Crystal  Symmetry  Case  Functional  Remark  Result
Ge5SnSiC5  Pm  -0.5% uniaxial strain along [010]  r2SCAN  -  density of electronic states g(E) within roughly 0.4 eV on either side of the Fermi level 0.125 states/eV per atom
Ti4S3Se4Te  P3m1  -  LDA  -  density of electronic states g(E) within roughly 0.4 eV on either side of the Fermi level 0.527 states/eV per atom
WPt6Al6  Cm  -3% biaxial strain in the (001) plane, other dimensions held  PBEsol  -  density of electronic states g(E) within roughly 0.4 eV on either side of the Fermi level 0.388 states/eV per atom; strain-induced change in total energy 35.14 meV atom⁻¹; avg. in-plane stress (+ = tension) -12.43 GPa
TiMo3S4Se4  Pmm2  +3% biaxial strain parallel to (010), zero out-of-plane strain  rev-vdW-DF2  doubtful: the average over energy may be far from the value at the Fermi level itself, and can even change the other way  density of electronic states g(E) within roughly 0.4 eV on either side of the Fermi level 0.354 states/eV per atom
Ta3WSi4C8  I-4m2  -  PBEsol  -  density of electronic states g(E) within roughly 0.4 eV on either side of the Fermi level 0.533 states/eV per atom
Ti3Ta2Al11  P4mm  uniaxial strain ε = +3.6% along [100]  PBE  -  density of electronic states g(E) within roughly 0.4 eV on either side of the Fermi level 0.428 states/eV per atom
WIr3O8  R-3  +2.4% biaxial strain parallel to (0001), zero out-of-plane strain  WC  -  density of electronic states g(E) within roughly 0.4 eV on either side of the Fermi level 0.321 states/eV per atom
MgCd3Cu2O6  P3m1  +1.6% biaxial strain in the (0001) plane  PBEsol  -  density of electronic states g(E) within roughly 0.4 eV on either side of the Fermi level 0.296 states/eV per atom; strain-induced change in total energy 2.347 meV atom⁻¹; avg. in-plane stress (+ = tension) 1.938 GPa
In6PAs2Sb3  Cm  biaxial ε∥ = -1%, (100) plane  PBE  -  density of electronic states g(E) within roughly 0.4 eV on either side of the Fermi level 0.408 states/eV per atom; strain-induced change in total energy 1.435 meV atom⁻¹; avg. in-plane stress (+ = tension) -0.617 GPa
Ti10Ge5Si  Amm2  +3% biaxial strain in the (100) plane, other dimensions held  PBEsol  -  density of electronic states g(E) within roughly 0.4 eV on either side of the Fermi level 0.751 states/eV per atom; strain-induced change in total energy 31.33 meV atom⁻¹; avg. in-plane stress (+ = tension) 10.19 GPa
NbMoS4  P-3m1  biaxial ε∥ = +1.6%, (0001) plane  r²SCAN+D3(BJ)  doubtful: the average over energy may be far from the value at the Fermi level itself, and can even change the other way  density of electronic states g(E) within roughly 0.4 eV on either side of the Fermi level 0.349 states/eV per atom
Th5Sb3  P63/mcm  -  WC  -  density of electronic states g(E) within roughly 0.4 eV on either side of the Fermi level 1.141 states/eV per atom
In4Al2N3As3  Cm  lattice parameters set to In4Al2N3P3 values  LDA  -  density of electronic states g(E) within roughly 0.4 eV on either side of the Fermi level 0.158 states/eV per atom
CrTi4NbN6  P-3m1  uniaxial strain ε = +0.5% along [0001]  PBEsol  -  density of electronic states g(E) within roughly 0.4 eV on either side of the Fermi level 0.439 states/eV per atom; degree of spin polarisation around EF 4.22 %; largest local spin magnetic moment μ_spin 2.123 μB; strain-induced change in total energy 0.262 meV atom⁻¹; σ (uniaxial, tension positive) 1.835 GPa
ZrMo5N6  C2/m  +3% biaxial strain parallel to (010), zero out-of-plane strain  PBE  -  density of electronic states g(E) within roughly 0.4 eV on either side of the Fermi level 0.435 states/eV per atom
NbTiV2O8  Pm  -  r2SCAN  -  density of electronic states g(E) within roughly 0.4 eV on either side of the Fermi level 0.286 states/eV per atom; degree of spin polarisation around EF 95.59 %; largest local spin magnetic moment μ_spin 1.482 μB